Simulation summary

Cs2PtKr (Fm-3m) / r2SCAN+rVV10 / bulk modulus 18 GPa
monoclinic PbSnMo2S6 (Pc) / r2SCAN+rVV10 / bulk modulus 45 GPa
hexagonal Ag3Ga (P63/mmc) / DFT (r2SCAN) / bulk modulus 99 GPa
cubic sodium perrhenate (NaReO4) (F-43m) / DFT (r2SCAN) / bulk modulus 16 GPa
B2 MnZn (Pm-3m) / DFT (r2SCAN) / bulk modulus 94 GPa
orthorhombic barium cerate (BaCeO3) (Cmcm) / DFT (r2SCAN) / bulk modulus 98 GPa
monoclinic Y2Te4O11 (C2/c) / DFT (r2SCAN) / bulk modulus 61 GPa
orthorhombic Li2Y3CuGe3 (Amm2) / DFT (r2SCAN) / bulk modulus 72 GPa
orthorhombic CsGdBeTe3 (Cmcm) / r2SCAN+rVV10 / bulk modulus 23 GPa
cubic RuPdP (F-43m) / DFT (r2SCAN) / bulk modulus 227 GPa
orthorhombic Tl2TeSe4 (Cmcm) / r2SCAN+rVV10 / bulk modulus 30 GPa
tetragonal GdRu2Ge2 (I4/mmm) / DFT (r2SCAN) / bulk modulus 143 GPa
orthorhombic BaPtSb (Pnma) / DFT (r2SCAN) / bulk modulus 66 GPa
monoclinic LiMgAlF6 (P2) / DFT (r2SCAN) / bulk modulus 99 GPa
cubic Li2BeSi (F-43m) / DFT (r2SCAN) / bulk modulus 66 GPa
hexagonal Laves phase GdRe2 / DFT (r2SCAN) / bulk modulus 207 GPa